Compound  Symmetry  Method  Remark  Enthalpy of mixing ΔH_mix from the R-3m end members Y2CSe and La2CSe [meV per atom]
La4Y2C3Se3  No. 12  PET-OMat-S (machine-learned potential)  doubtful: the cell and its end members may not have kept one structure  22.67